Simulation summary

## RuFeO₄ (P2/c)
r²SCAN+U results
largest local moment: 3.87 Bohr magnetons
magnetisation μ_0M: 0.38 T

## Fr2NiFeO4 (R-3)
r²SCAN+U results
largest local moment: 3.62 Bohr magnetons
magnetisation μ_0M: 0.00 T
energy of the lowest non-ferromagnetic order relative to the ferromagnetic state: -388 meV per magnetic atom

## SnFeW₂ (Pmmm)
r²SCAN results
remark: the magnetic order is undecided
largest local moment: 2.96 Bohr magnetons
magnetisation μ_0M: 0.44 T
magnitude of the spin polarization at the Fermi level: 12 %
energy of the lowest non-ferromagnetic order relative to the ferromagnetic state: 0.0 meV per magnetic atom

## InMnBiTe₄ (P3m1)
r²SCAN+rVV10 results
largest local moment: 4.24 Bohr magnetons
magnetisation μ_0M: 0.00 T
energy of the lowest non-ferromagnetic order relative to the ferromagnetic state: -273.7 meV per magnetic atom

## Co₂Y₂Se₅ (P4̄m2)
r²SCAN+rVV10 results
largest local moment: 2.29 Bohr magnetons
magnetisation μ_0M: 0.00 T
energy of the lowest non-ferromagnetic order relative to the ferromagnetic state: -142 meV per magnetic atom

## FeHfSi₃ (P6₃/mmc)
r²SCAN results
remark: the magnetic order is undecided
largest local moment: 0.47 Bohr magnetons
magnetisation μ_0M: 0.07 T
magnitude of the spin polarization at the Fermi level: 8 %

## DyNiPtO4 (Pnma)
r²SCAN+U results
remark: 4f moments left out; the magnetic order is undecided
largest local moment: 1.68 Bohr magnetons
magnetisation μ_0M: 0.44 T
energy of the lowest non-ferromagnetic order relative to the ferromagnetic state: 0.0 meV per magnetic atom

## SnMnZn₂Cu₂O₆ (Pm)
r²SCAN+U results
largest local moment: 3.96 Bohr magnetons
magnetisation μ_0M: 0.00 T
energy of the lowest non-ferromagnetic order relative to the ferromagnetic state: -70 meV per magnetic atom

## Co₄LaB (P6/mmm)
r²SCAN results
largest local moment: 1.93 Bohr magnetons
magnetisation μ_0M: 0.64 T
magnitude of the spin polarization at the Fermi level: 42 %
experiment: saturation moment per atom 0.533 μB (CeCo4B type)

## RuCaO₅ (P2₁/c)
r²SCAN results
remark: the magnetic order is undecided
largest local moment: 0.71 Bohr magnetons
magnetisation μ_0M: 0.12 T
energy of the lowest non-ferromagnetic order relative to the ferromagnetic state: 1 meV per magnetic atom

## AgNa₂SiO₄ (P4/nmm)
HSE06 results
largest local moment: 0.45 Bohr magnetons
magnetisation μ_0M: 0.00 T
energy of the lowest non-ferromagnetic order relative to the ferromagnetic state: -42 meV per magnetic atom

## W₂NiO₇ (P1̄)
r²SCAN+U+rVV10 results
largest local moment: 1.70 Bohr magnetons
magnetisation μ_0M: 0.00 T
energy of the lowest non-ferromagnetic order relative to the ferromagnetic state: -6 meV per magnetic atom